Calculated properties

r2SCAN+SOC predicts that GeSi5C6 (P3m1) has an average volume per atom of 11 A^3/atom.

DFT (PBE) predicts that LuMnFe11 (#44) has an enthalpy of formation of 0.0 eV per atom.

DFT (r2SCAN) predicts that Mg3InAlO6 (#160) has a directionally averaged hole effective mass (harmonic mean) of 3.734 m0.

MS2 predicts that ordered Sn0.5Si0.5O2 (#65) has a calculated E_gap of 2.6 eV.

DFT (PBEsol) predicts that ordered NiSn0.75Si0.25 (#6) (+1.5% (010) biaxial strain) has a calculated E_gap of 0.0 eV.

PET-OMat-S (machine-learned potential) gives Ga2Al2SbPAs2 (Ama2) an incompressibility of 61 GPa.

DFT (PBE) predicts that Sn3SSe5 (P3m1) (on the lattice of Pt3SSe5) has a D(E) averaged from about 0.2 eV below to about 0.2 eV above EF of 0.233 states/eV per atom.

revPBE predicts that ordered VTa0.5Nb0.5O4 (#71) (+1.6% [001] uniaxial strain) has a magnetic moment of 0.3 μ_B/atom.

MACE-MPA-0+D3(BJ) (machine-learned potential) gives SnGeSi2O8 (Cmm2) an incompressibility of 244 GPa.

DFT (PBE) predicts that ordered Ga0.5Al0.5P (#160) (+1.5% [1-100] uniaxial strain) has a directionally averaged hole effective mass (harmonic mean) of 0.269 m0, an energy difference ΔE with respect to the unstrained lattice of 1.799 meV atom⁻¹ and a uniaxial stress (tension positive) of 1.915 GPa.

DFT (PBEsol) predicts that double perovskite caesium silver indium bromide (remark: doubtful) has an aggregate compressional wave velocity VP of 2.777 km/s, a shear sound speed (polycrystalline) of 1.196 km/s and an elastic-constant Debye temperature TD of 126.1 K.

rSCAN gives baddeleyite-type titanium(IV) oxide (#14) (+3% (100) biaxial strain) (remark: doubtful: it includes the strain energy of another functional's geometry) an energy difference ΔE with respect to the unstrained lattice of 15.00 meV atom⁻¹.